Computed values

According to HSE, the gallium-vacancy pair (Ga_As–V_As) in gallium arsenide (charge 0, spin 1/2, about C1 symmetry, nucleus: Ga with 3 As at 2.47 to 2.50 Å and 1 Ga at 2.58 Å, 2.58 Å from the atom with the most spin) (remark: the isotropic part lacks core polarization) has a ⁶⁹Ga principal hyperfine coupling constant (smallest in magnitude) of 473 MHz, an intermediate-magnitude principal value of the ⁶⁹Ga hyperfine tensor of 479 MHz and a principal value of A(⁶⁹Ga) with the greatest magnitude of 585 MHz.
According to HSE, Ca on Ga's site next to Fe on Ga's site in wurtzite GaN in P63mc (charge 0, spin 2, about Cs symmetry, nucleus: Ga with 4 N at 1.94 to 1.96 Å, 3.21 Å from the atom with the most spin, mean of 2 alike) (remark: the isotropic part lacks core polarization) has a ⁶⁹Ga principal hyperfine coupling constant (smallest in magnitude) of 7.96 MHz, an intermediate-magnitude principal value of the ⁶⁹Ga hyperfine tensor of 8.87 MHz and a principal value of A(⁶⁹Ga) with the greatest magnitude of 12.8 MHz.
At the HSE level, the zinc-zinc pair (Zn_Ga–Zn_Ga) in β-gallium oxide in C2/m (charge -1, spin 1/2, on the Ga site with 4 O at a mean 1.84 Å and the Ga site with 4 O at a mean 1.84 Å, about Cs symmetry, nucleus: Ga with 6 O at 1.89 to 2.11 Å, 3.54 Å from the atom with the most spin) (remark: the isotropic part lacks core polarization) shows a ⁶⁹Ga principal hyperfine coupling constant (smallest in magnitude) of -3.17 MHz, an intermediate-magnitude principal value of the ⁶⁹Ga hyperfine tensor of -4.41 MHz and a principal value of A(⁶⁹Ga) with the greatest magnitude of -4.45 MHz.
According to HSE, the gallium-antimony pair (Ga_Sn–Sb_Sn) in rutile tin dioxide in P4₂/mnm (charge +1, spin 1/2, about Cs symmetry, nucleus: Ga with 6 O at 1.96 to 2.16 Å, part of the defect, 2.16 Å from the atom with the most spin) (remark: the isotropic part lacks core polarization) has a ⁶⁹Ga principal hyperfine coupling constant (smallest in magnitude) of -30.7 MHz, an intermediate-magnitude principal value of the ⁶⁹Ga hyperfine tensor of -32.1 MHz and a principal value of A(⁶⁹Ga) with the greatest magnitude of -33.2 MHz.